Relaxed structures from a DFT study of these cases:
- a Si vacancy with added H near the interface of Si3N4 on Si(001)
- a Si vacancy near the interface of Si3N4 on Si(001)

They can include metastable forms and reference structures, such as a clean host or a free molecule. Learned potentials proposed many of the starting structures, and made any amorphous part.

A periodic cell (H19N72Si162, charge -1), relaxed in r2SCAN:
253
Lattice="11.5491 0 0 0 11.5491 0 0.5542 0.4135 28.1478" pbc="T T T"
N 6.86 3.529 0.023
N 11.4 5.028 0.074
Si 6.57 8.949 0.055
N 6.56 10.638 0.118
H 0.125 5.979 0.287
N 4.042 3.934 0.454
N 4.162 0.221 0.563
Si 9.716 0.456 0.801
Si 9.929 4.553 0.982
Si 9.727 8.462 0.973
Si 2.483 3.466 1.145
Si 5.643 3.8 1.217
Si 2.553 11.523 1.239
Si 2.818 7.731 1.333
Si 5.649 11.418 1.413
Si 5.215 7.833 1.553
Si 9.969 2.365 2.227
Si 2.13 5.669 2.349
Si 9.774 6.385 2.378
Si 5.887 5.807 2.516
Si 9.636 10.202 2.483
Si 5.992 1.92 2.585
Si 2.168 9.645 2.583
Si 2.269 1.81 2.707
Si 5.721 9.682 2.934
Si 8.036 2.162 3.739
Si 0.189 6.054 3.708
Si 0.203 2.148 3.8
Si 7.877 6.048 3.779
Si 0.102 9.888 3.777
Si 3.968 5.772 3.898
Si 7.83 9.85 3.961
Si 4.144 1.931 4.066
Si 3.845 9.735 4.23
Si 0.184 4.111 5.124
Si 7.932 4.081 5.133
Si 0.169 7.925 5.148
Si 0.165 0.225 5.212
Si 7.896 0.269 5.243
Si 7.856 7.885 5.25
Si 4.046 3.929 5.316
Si 3.949 7.701 5.333
Si 4.005 0.122 5.508
Si 9.83 4.065 6.537
Si 9.81 0.184 6.625
Si 2.062 4.031 6.582
Si 6.02 4.032 6.578
Si 2.016 7.844 6.628
Si 5.934 7.835 6.612
Si 9.813 7.855 6.562
Si 2.013 0.202 6.708
Si 6.013 0.187 6.704
Si 9.812 2.162 7.942
Si 5.974 2.149 8.001
Si 2.04 2.155 8.008
Si 2.049 5.933 7.982
Si 5.969 5.933 7.981
Si 9.816 5.957 7.962
Si 2.062 9.763 7.994
Si 5.972 9.75 7.99
Si 9.809 9.758 7.963
Si 4.007 2.157 9.322
Si 7.907 2.16 9.34
Si 4.006 5.948 9.308
Si 7.887 5.944 9.34
Si 4.016 9.777 9.321
Si 11.688 2.159 9.376
Si 11.712 5.923 9.375
Si 7.889 9.737 9.351
Si 11.711 9.749 9.377
Si 4.012 0.179 10.614
Si 7.888 0.18 10.605
Si 11.72 0.18 10.648
Si 3.994 4.073 10.714
Si 4.012 7.843 10.715
Si 7.861 4.071 10.758
Si 11.739 4.057 10.797
Si 7.865 7.82 10.764
Si 11.733 7.817 10.777
Si 5.96 0.292 11.92
Si 2.095 0.289 11.977
Si 9.791 11.705 11.979
Si 5.898 4.011 12.091
Si 9.793 4.035 12.117
Si 5.903 7.835 12.134
Si 9.794 7.782 12.133
Si 2.133 3.995 12.167
Si 2.132 7.84 12.161
Si 2.081 9.908 13.315
Si 5.975 9.918 13.256
Si 5.589 2.091 13.393
Si 9.779 2.051 13.352
Si 9.793 9.776 13.351
Si 2.431 2.071 13.491
Si 2.144 5.906 13.627
Si 5.865 5.886 13.579
Si 9.796 5.896 13.603
Si 7.7 2.007 14.424
Si 11.832 2.016 14.486
Si 4.05 10.185 14.559
Si 7.853 9.758 14.668
Si 11.715 9.803 14.703
Si 7.796 5.824 14.927
Si 11.761 5.908 14.999
Si 4.022 6.034 15.18
H 4.248 1.7 15.66
Si 7.828 11.75 15.898
Si 7.825 3.685 16.027
Si 4.124 8.354 15.957
Si 11.66 11.766 15.985
Si 11.723 3.739 16.05
Si 7.767 7.864 16.121
Si 4.041 0.348 16.248
Si 11.824 7.986 16.222
Si 9.685 0.676 17.248
Si 9.78 3.129 17.242
H 9.591 9.798 17.157
Si 9.728 8.305 17.292
Si 3.971 4.256 17.407
Si 2.332 8.701 17.37
Si 6.063 11.661 17.428
Si 1.976 11.797 17.406
Si 5.928 8.544 17.451
Si 6.194 3.183 17.67
Si 1.743 3.285 17.754
N 6.142 10.103 18.239
N 2.093 10.247 18.267
N 6.337 1.527 18.485
N 1.582 1.632 18.512
N 2.753 7.424 18.517
N 5.642 7.343 18.694
H 6.381 6.652 18.791
N 9.792 3.982 18.862
N 1.27 4.536 18.935
H 11.559 7.178 18.883
H 6.933 10.054 18.895
N 6.686 4.328 18.956
N 3.999 5.032 19.246
Si 4.163 6.85 19.351
Si 9.912 11.16 19.38
Si 1.332 7.333 19.508
N 11.116 9.889 19.451
Si 9.81 8.709 19.6
Si 8.245 4.056 19.682
Si 11.287 4.239 19.756
Si 1.228 10.147 19.783
Si 0.751 1.355 20.063
N 8.734 10.071 20.117
Si 6.446 1.662 20.224
Si 5.401 4.256 20.155
Si 2.396 4.876 20.242
N 10.643 0.855 20.258
H 10.021 1.639 20.423
N 1.623 8.721 20.531
N 7.833 2.616 20.641
N 5.113 2.681 20.686
N 0.496 2.925 20.661
N 1.724 6.327 20.791
H 4.023 10.271 20.849
N 1.574 11.523 20.819
N 9.297 7.757 20.988
H 6.165 8.714 20.972
N 8.392 5.046 21.101
N 4.126 7.114 21.12
N 10.944 5.065 21.272
N 6.007 0.547 21.51
H 6.507 5.791 21.522
Si 2.561 7.713 21.503
N 5.759 5.112 21.593
Si 8.36 9.214 21.596
N 3.104 4.365 21.75
Si 9.594 6.152 21.686
N 6.628 9.201 21.738
N 3.997 10.387 21.865
Si 11.252 3.491 22.048
Si 8.31 3.587 22.008
Si 4.897 1.775 22.148
Si 4.279 5.69 22.185
Si 2.655 11.46 22.215
N 3.18 1.564 22.344
Si 5.71 10.557 22.29
N 9.794 2.78 22.396
H 11.598 8.762 22.476
Si 2.515 3.095 22.805
H 11.033 11.568 22.794
N 11.319 7.969 23.043
N 2.431 8.066 23.095
N 0.836 3.044 23.209
N 8.974 9.534 23.23
N 9.303 6.412 23.424
N 7.992 3.802 23.717
N 5.452 2.02 23.804
Si 9.83 8.08 23.83
N 2.114 10.828 23.797
N 10.906 11.517 23.805
N 8.234 0.935 23.854
Si 9.112 2.407 23.912
N 4.236 5.934 23.885
Si 1.119 7.424 23.919
N 6.063 10.81 23.997
N 1.375 5.78 24.064
H 4.459 7.917 24.219
Si 9.242 11.073 24.177
N 3.108 3.527 24.333
Si 2.685 9.238 24.304
Si 6.599 0.869 24.438
H 0.615 5.265 24.502
Si 8.403 5.321 24.484
Si 2.839 5.193 24.728
N 4.319 8.813 24.676
Si 11.995 2.738 24.832
Si 0.816 11.533 24.767
N 7.053 6.296 24.879
Si 5.506 5.636 25.006
N 10.289 2.503 25.074
Si 4.478 2.787 25.053
N 1.42 8.424 25.313
Si 5.571 9.759 25.286
N 1.311 1.482 25.519
N 10.111 8.393 25.552
N 5.245 4.134 25.774
N 11.959 4.085 25.886
N 8.821 10.83 25.852
N 9.125 4.877 26.014
N 11.911 10.707 26.14
N 6.585 1 26.179
N 3.934 1.728 26.3
Si 10.321 3.718 26.252
N 6.99 8.834 26.274
Si 11.68 9.03 26.259
Si 6.775 7.073 26.439
Si 8.829 9.219 26.355
N 2.823 5.328 26.465
N 4.748 10.574 26.507
N 5.196 6.514 26.551
Si 2.317 1.714 26.936
Si 5.043 0.628 26.994
H 4.055 10.028 27.002
Si 8.011 11.934 27.03
Si 4.45 5.055 27.061
Si 1.424 4.573 27.15
H 10.293 3.251 27.634
Si 8.59 5.078 27.685
N 7.798 6.578 27.679
Si 12.006 11.075 27.823
N 9.046 1.328 27.89
N 2.066 3.18 27.926
H 2.997 8.331 28.047
N 11.611 9.243 28.022
N 2.047 11.882 27.988
H 7.756 2.975 28.124
H 8.381 7.308 28.078
N 8.85 8.996 28.062

A periodic cell (H19N72Si162, net moment 1 μB), relaxed in r2SCAN:
253
Lattice="11.5491 0 0 0 11.5491 0 0.5542 0.4135 28.1478" pbc="T T T"
N 6.865 3.526 0.019
N 11.403 5.029 0.087
Si 6.569 8.949 0.05
N 6.558 10.637 0.117
H 0.118 5.987 0.285
N 4.045 3.928 0.454
N 4.163 0.222 0.568
Si 9.718 0.452 0.802
Si 9.928 4.554 0.982
Si 9.727 8.46 0.971
Si 2.488 3.457 1.144
Si 5.647 3.792 1.21
Si 2.555 11.515 1.238
Si 2.827 7.719 1.327
Si 5.652 11.412 1.412
Si 5.222 7.826 1.549
Si 9.976 2.36 2.222
Si 2.14 5.654 2.34
Si 9.78 6.382 2.378
Si 5.896 5.796 2.507
Si 9.644 10.193 2.488
Si 6.003 1.911 2.578
Si 2.176 9.629 2.579
Si 2.278 1.799 2.705
Si 5.732 9.671 2.932
Si 8.047 2.145 3.73
Si 0.201 6.035 3.695
Si 0.212 2.131 3.791
Si 7.885 6.03 3.771
Si 0.112 9.863 3.776
Si 3.98 5.753 3.887
Si 7.842 9.827 3.963
Si 4.158 1.913 4.058
Si 3.855 9.715 4.225
Si 0.201 4.092 5.11
Si 7.946 4.062 5.121
Si 0.188 7.893 5.142
Si 0.181 0.205 5.201
Si 7.912 0.251 5.235
Si 7.872 7.855 5.249
Si 4.063 3.91 5.303
Si 3.967 7.676 5.321
Si 4.022 0.103 5.498
Si 9.85 4.04 6.516
Si 9.829 0.157 6.614
Si 2.08 4.008 6.566
Si 6.037 4.009 6.565
Si 2.04 7.812 6.617
Si 5.949 7.803 6.606
Si 9.837 7.803 6.555
Si 2.03 0.178 6.696
Si 6.03 0.162 6.692
Si 9.838 2.144 7.921
Si 9.84 9.715 7.929
Si 2.06 2.132 7.992
Si 5.997 2.127 7.986
Si 2.077 5.899 7.973
Si 5.987 5.899 7.976
Si 9.843 5.902 7.972
Si 2.087 9.734 7.972
Si 5.994 9.722 7.972
Si 4.029 2.127 9.303
Si 7.935 2.135 9.316
Si 4.027 5.913 9.306
Si 7.903 5.893 9.34
Si 0.186 9.704 9.345
Si 4.038 9.737 9.299
Si 7.928 9.676 9.309
Si 11.711 2.14 9.359
Si 0.205 5.882 9.379
Si 7.969 11.679 10.527
Si 4.045 11.695 10.581
Si 11.731 11.695 10.592
Si 4.019 4.03 10.713
Si 4.032 7.811 10.702
Si 7.895 7.776 10.744
Si 0.235 4.016 10.813
Si 7.877 4.02 10.772
Si 11.755 7.788 10.763
Si 6.046 11.692 11.809
Si 2.104 0.185 11.914
Si 9.83 11.654 11.948
Si 5.894 3.994 12.125
Si 9.827 4.044 12.108
Si 2.15 7.809 12.144
Si 5.933 7.774 12.101
Si 9.818 7.758 12.116
Si 2.195 3.989 12.21
Si 5.999 9.836 13.216
Si 5.882 1.937 13.279
Si 9.861 2.032 13.273
Si 9.82 9.748 13.341
Si 2.126 9.863 13.307
Si 2.322 1.957 13.445
Si 2.17 5.92 13.649
Si 5.869 5.884 13.605
Si 9.813 5.895 13.609
Si 7.875 1.984 14.486
Si 4.107 10.416 14.458
Si 11.809 1.988 14.573
Si 7.873 9.733 14.645
Si 11.741 9.786 14.687
Si 4.223 1.348 14.886
Si 7.813 5.835 14.934
Si 11.773 5.919 15.007
Si 4.027 6.165 15.186
Si 4.128 8.588 15.941
Si 7.879 11.71 15.903
Si 7.822 3.709 16.049
Si 11.632 11.717 16.017
Si 11.714 3.76 16.081
Si 7.767 7.878 16.134
Si 11.836 8 16.235
H 3.186 0.64 16.884
H 9.599 9.809 17.151
Si 9.684 0.67 17.295
Si 9.768 3.137 17.276
Si 9.732 8.318 17.301
Si 6.04 11.738 17.346
Si 3.954 4.258 17.399
Si 5.918 8.618 17.445
Si 2.336 8.769 17.385
Si 1.881 0.29 17.487
Si 6.154 3.2 17.658
Si 1.716 3.295 17.796
N 6.123 10.187 18.194
N 2.067 10.292 18.303
N 6.314 1.554 18.462
N 2.751 7.472 18.507
N 1.473 1.659 18.557
N 5.623 7.406 18.675
H 6.379 6.736 18.788
N 9.781 3.999 18.875
N 6.674 4.344 18.945
H 11.562 7.213 18.879
H 6.838 10.164 18.932
N 1.253 4.555 18.956
N 3.989 5.067 19.246
Si 4.157 6.886 19.347
Si 9.885 11.173 19.434
Si 1.333 7.369 19.509
N 11.093 9.91 19.484
Si 9.788 8.725 19.614
Si 8.225 4.073 19.689
Si 11.272 4.261 19.783
Si 1.203 10.174 19.822
Si 0.69 1.377 20.122
Si 5.388 4.278 20.149
N 8.701 10.079 20.125
Si 6.426 1.678 20.214
Si 2.394 4.907 20.246
N 10.589 0.865 20.331
H 9.962 1.638 20.531
N 1.621 8.747 20.542
N 7.814 2.63 20.64
N 5.095 2.699 20.675
N 0.463 2.952 20.689
N 1.722 6.357 20.786
H 4.004 10.308 20.85
N 1.535 11.549 20.856
N 9.271 7.77 20.991
H 6.134 8.709 20.997
N 8.376 5.06 21.105
N 4.126 7.138 21.12
N 10.93 5.098 21.288
N 5.988 0.561 21.5
H 6.499 5.804 21.523
Si 2.562 7.738 21.51
N 5.749 5.126 21.591
Si 8.334 9.222 21.609
Si 9.575 6.171 21.695
N 6.604 9.212 21.747
N 3.091 4.386 21.752
N 3.977 10.407 21.868
Si 8.287 3.602 22.015
Si 4.883 1.792 22.145
Si 11.232 3.526 22.076
Si 4.271 5.708 22.188
Si 2.64 11.481 22.235
N 3.167 1.585 22.346
Si 5.691 10.574 22.293
N 9.775 2.804 22.404
H 11.591 8.778 22.485
Si 2.501 3.115 22.81
H 11.027 11.575 22.8
N 11.31 7.98 23.044
N 2.426 8.078 23.101
N 0.823 3.064 23.222
N 8.963 9.544 23.234
N 9.29 6.427 23.429
N 7.973 3.817 23.725
N 5.442 2.031 23.801
Si 9.822 8.092 23.834
N 2.107 10.84 23.811
N 10.898 11.525 23.811
N 8.224 0.948 23.855
Si 9.096 2.423 23.92
N 4.228 5.946 23.889
Si 1.111 7.435 23.922
N 6.052 10.824 23.998
N 1.367 5.79 24.073
H 4.452 7.925 24.226
Si 9.234 11.085 24.179
N 3.1 3.539 24.337
Si 2.679 9.247 24.313
Si 6.59 0.881 24.439
H 0.608 5.278 24.517
Si 8.392 5.335 24.49
Si 2.832 5.205 24.735
N 4.313 8.822 24.68
Si 11.985 2.746 24.843
Si 0.805 11.54 24.776
N 7.043 6.31 24.884
Si 5.498 5.645 25.01
N 10.278 2.515 25.078
Si 4.47 2.796 25.054
N 1.414 8.432 25.317
Si 5.566 9.769 25.287
N 1.301 1.489 25.527
N 10.106 8.401 25.554
N 5.24 4.142 25.774
N 11.951 4.09 25.898
N 8.814 10.838 25.853
N 9.121 4.893 26.015
N 11.898 10.713 26.147
N 6.581 1.01 26.182
N 3.929 1.735 26.303
Si 10.312 3.731 26.255
N 6.987 8.841 26.279
Si 11.674 9.035 26.262
Si 6.767 7.08 26.445
Si 8.826 9.226 26.356
N 2.819 5.332 26.473
N 4.745 10.582 26.511
N 5.189 6.52 26.559
Si 2.312 1.716 26.939
Si 5.04 0.636 26.995
H 4.049 10.036 27.001
Si 8.007 11.938 27.03
Si 4.447 5.059 27.064
Si 1.422 4.576 27.158
H 10.268 3.256 27.635
Si 8.587 5.085 27.686
N 7.789 6.582 27.687
Si 12.006 11.073 27.828
N 9.043 1.325 27.899
N 2.063 3.181 27.933
H 3.003 8.318 28.043
N 11.614 9.241 28.026
N 2.046 11.881 27.991
H 7.765 2.974 28.117
H 8.379 7.312 28.078
N 8.851 8.999 28.064

A periodic cell (H19N72Si162, net moment 1 μB), relaxed in r2SCAN:
253
Lattice="11.5491 0 0 0 11.5491 0 0.5542 0.4135 28.1478" pbc="T T T"
N 6.865 3.529 0.024
N 11.405 5.032 0.087
Si 6.575 8.95 0.056
N 6.569 10.638 0.13
H 0.114 5.993 0.276
N 4.045 3.934 0.458
N 4.166 0.221 0.577
Si 9.723 0.457 0.799
Si 9.932 4.558 0.985
Si 9.732 8.462 0.974
Si 2.488 3.464 1.145
Si 5.646 3.796 1.211
Si 2.558 11.519 1.244
Si 2.822 7.728 1.32
Si 5.655 11.415 1.418
Si 5.215 7.833 1.546
Si 9.976 2.369 2.217
Si 2.134 5.664 2.332
Si 9.778 6.39 2.375
Si 5.889 5.805 2.5
Si 9.639 10.203 2.481
Si 5.998 1.919 2.575
Si 2.171 9.635 2.576
Si 2.277 1.809 2.702
Si 5.724 9.675 2.933
Si 8.042 2.163 3.717
Si 0.197 6.053 3.687
Si 0.211 2.15 3.781
Si 7.876 6.046 3.758
Si 0.106 9.882 3.765
Si 3.971 5.769 3.879
Si 7.834 9.844 3.952
Si 4.153 1.93 4.054
Si 3.846 9.73 4.222
Si 0.193 4.112 5.097
Si 7.934 4.081 5.105
Si 0.178 7.915 5.128
Si 0.173 0.228 5.183
Si 7.899 0.273 5.215
Si 7.858 7.873 5.231
Si 4.052 3.928 5.295
Si 3.954 7.692 5.314
Si 4.01 0.121 5.49
Si 9.836 4.067 6.495
Si 9.819 7.83 6.53
Si 9.817 0.191 6.581
Si 2.067 4.031 6.555
Si 6.027 4.032 6.55
Si 2.025 7.835 6.605
Si 5.938 7.827 6.59
Si 2.015 0.202 6.68
Si 6.021 0.185 6.675
Si 9.819 2.171 7.895
Si 9.822 5.932 7.942
Si 9.817 9.756 7.883
Si 5.984 2.149 7.968
Si 2.041 2.155 7.976
Si 2.056 5.924 7.959
Si 5.975 5.924 7.957
Si 5.982 9.748 7.953
Si 2.067 9.761 7.955
Si 4.013 2.154 9.279
Si 7.922 2.168 9.297
Si 11.686 2.171 9.335
Si 4.013 5.947 9.28
Si 7.892 5.932 9.315
Si 7.922 9.72 9.278
Si 11.695 9.732 9.301
Si 4.023 9.763 9.274
Si 11.722 5.918 9.351
Si 7.946 0.166 10.513
Si 4.021 0.173 10.555
Si 11.677 0.167 10.55
Si 4.003 4.061 10.68
Si 7.867 4.059 10.742
Si 4.019 7.845 10.676
Si 7.899 7.828 10.703
Si 11.719 7.831 10.723
Si 11.744 4.052 10.779
Si 2.05 0.181 11.85
Si 6.019 0.181 11.796
Si 9.8 11.674 11.946
Si 5.946 7.832 12.041
Si 2.159 4.074 12.148
Si 5.884 4.076 12.082
Si 9.801 4.066 12.1
Si 2.111 7.845 12.085
Si 9.801 7.775 12.104
Si 5.902 2.02 13.231
Si 5.979 9.873 13.205
Si 2.14 2.012 13.307
Si 9.801 2.052 13.273
Si 9.8 9.762 13.336
Si 2.092 9.88 13.275
Si 5.867 5.976 13.535
Si 9.807 5.906 13.61
Si 2.17 5.996 13.594
Si 4.064 10.426 14.444
Si 4.05 1.325 14.529
Si 7.832 1.998 14.525
Si 11.736 2.008 14.588
Si 7.851 9.736 14.641
Si 11.728 9.785 14.679
Si 7.787 5.837 14.912
Si 11.79 5.919 14.99
Si 4.046 6.287 15.064
H 4.112 1.965 15.877
Si 4.134 8.612 15.903
Si 7.857 11.698 15.916
Si 11.626 11.716 16.005
Si 7.796 3.719 16.086
Si 11.752 3.769 16.111
Si 7.772 7.868 16.121
Si 11.842 7.994 16.224
H 9.602 9.8 17.148
Si 9.682 0.674 17.297
Si 9.777 3.152 17.28
Si 9.738 8.309 17.294
Si 5.923 8.577 17.434
Si 2.354 8.746 17.367
Si 1.943 0.285 17.453
Si 3.962 4.193 17.492
Si 6.095 11.675 17.475
Si 6.154 3.156 17.739
Si 1.769 3.234 17.837
N 6.163 10.112 18.253
N 2.079 10.279 18.277
N 6.398 1.496 18.542
N 2.765 7.448 18.494
N 1.46 1.597 18.573
N 5.627 7.343 18.64
H 6.351 6.631 18.687
N 9.79 3.985 18.892
H 11.579 7.196 18.873
N 6.69 4.322 18.989
N 1.271 4.516 18.977
H 6.863 10.05 19.005
N 4.003 5.031 19.301
Si 4.165 6.849 19.339
Si 9.893 11.156 19.436
Si 1.352 7.35 19.5
N 11.108 9.898 19.47
Si 9.805 8.707 19.612
Si 8.244 4.059 19.723
Si 11.289 4.234 19.796
Si 1.222 10.161 19.809
Si 0.688 1.339 20.14
N 8.714 10.057 20.125
Si 5.399 4.253 20.191
Si 6.467 1.655 20.28
Si 2.407 4.883 20.266
N 10.585 0.834 20.357
N 1.641 8.733 20.528
H 9.961 1.607 20.564
N 7.842 2.622 20.686
N 5.124 2.672 20.716
N 0.462 2.916 20.704
N 1.739 6.345 20.785
H 4.024 10.287 20.867
N 1.548 11.521 20.867
N 9.295 7.757 20.997
H 6.133 8.659 21.047
N 8.395 5.054 21.131
N 4.143 7.125 21.117
N 10.951 5.079 21.3
N 6.012 0.539 21.548
Si 2.578 7.728 21.506
N 5.763 5.108 21.629
H 6.51 5.788 21.552
Si 8.35 9.204 21.615
Si 9.601 6.16 21.709
N 3.095 4.372 21.778
N 6.621 9.192 21.765
N 3.993 10.391 21.884
Si 8.305 3.603 22.05
Si 11.246 3.509 22.09
Si 4.893 1.77 22.177
Si 4.28 5.7 22.2
Si 2.651 11.462 22.245
Si 5.705 10.55 22.319
N 3.177 1.566 22.367
N 9.789 2.802 22.439
H 11.599 8.773 22.49
Si 2.513 3.098 22.831
H 11.034 11.571 22.808
N 11.319 7.972 23.046
N 2.434 8.071 23.099
N 0.835 3.047 23.238
N 8.977 9.538 23.24
N 9.306 6.42 23.443
N 5.451 2.021 23.826
N 7.981 3.811 23.755
Si 9.834 8.087 23.842
N 2.117 10.828 23.822
N 10.908 11.522 23.82
N 8.232 0.941 23.872
Si 9.104 2.415 23.948
N 4.234 5.945 23.901
Si 1.121 7.425 23.92
N 6.063 10.809 24.021
N 1.375 5.781 24.073
H 4.457 7.912 24.244
Si 9.244 11.079 24.188
Si 2.686 9.236 24.318
N 3.111 3.532 24.355
Si 6.598 0.869 24.456
H 0.615 5.27 24.515
Si 8.405 5.333 24.506
Si 2.839 5.199 24.741
N 4.319 8.813 24.692
Si 0.816 11.534 24.782
Si 11.99 2.736 24.857
N 7.054 6.307 24.896
Si 5.507 5.643 25.017
N 10.285 2.502 25.108
Si 4.481 2.793 25.072
N 1.421 8.421 25.319
Si 5.57 9.758 25.306
N 1.31 1.482 25.537
N 10.115 8.397 25.562
N 5.248 4.143 25.787
N 11.96 4.089 25.901
N 8.825 10.834 25.864
N 9.135 4.894 26.031
N 6.586 1.002 26.196
N 11.912 10.704 26.152
N 3.937 1.732 26.318
Si 10.323 3.729 26.271
N 6.993 8.839 26.29
Si 11.684 9.027 26.267
Si 8.834 9.222 26.363
N 2.823 5.336 26.478
Si 6.774 7.078 26.455
N 4.75 10.574 26.529
N 5.195 6.523 26.565
Si 2.319 1.716 26.947
Si 5.045 0.63 27.006
H 4.045 10.035 27.013
Si 8.014 11.936 27.039
Si 4.45 5.064 27.069
Si 1.426 4.578 27.16
H 10.293 3.265 27.655
Si 8.592 5.086 27.697
N 7.793 6.582 27.7
Si 12.012 11.071 27.831
N 9.047 1.333 27.899
N 2.065 3.183 27.936
H 2.999 8.33 28.036
N 11.62 9.239 28.032
N 2.05 11.882 27.998
H 7.763 2.976 28.119
H 8.384 7.312 28.088
N 8.855 8.997 28.07
